Computed values

## YCoGa4 in Cmcm
r2SCAN results
formation energy from the elements: -0.48 eV/atom

## CoMn2F6 in C2/c
r2SCAN+U results
formation energy from the elements: -2.73 eV/atom

## NiPtAl2 in Fm-3m
PBE results
formation energy from the elements: -0.81 eV/atom

## KZnAs in P-6m2
PBE results
formation energy from the elements: -0.47 eV/atom

## Na3Zn2IrO6 in C2/m
r2SCAN results
formation energy from the elements: -1.50 eV/atom

## K4Li3As7Te7O42 in P3
r2SCAN results
formation energy from the elements: -1.37 eV/atom

## zirconium dibromide (ZrBr2) in P-3m1
PBE results
formation energy from the elements: -1.21 eV/atom
expt.: ZrBr2 (phase not stated): formation enthalpy = -404.6 kJ/mol

## NaFe(AsO4)(OH) in Cc
r2SCAN+U results
formation energy from the elements: -1.65 eV/atom